Calculated properties

We ran r2SCAN ΔSCF on r2SCAN+rVV10 geometries on a surface Ir atom (bonded to 9 Ir, and to C of the adsorbate; 0.1 Å above the adsorbate-free surface's top heavy atom) beside intact adsorbed (1,3-cyclohexadiene)(methylcyclopentadienyl)iridium on pristine iridium (111) substrate (adsorbed at an areal density of 0.98/nm²) (remark: its lab check passed, but had no case like this; partly dissociated, with a bond stretched by over 18%) and found that its binding energy E_b of the iridium 4f7/2 level with respect to the Fermi energy after calibration to one experimental line is 60.54 eV, its Ir 4f7/2 BE shift from the substrate signal is -0.27 eV, its initial-state Ir 4f7/2 chemical shift referenced to the substrate signal is -0.38 eV and its final-state (screening) contribution to the Ir 4f7/2 binding energy shift from the substrate line is 0.11 eV.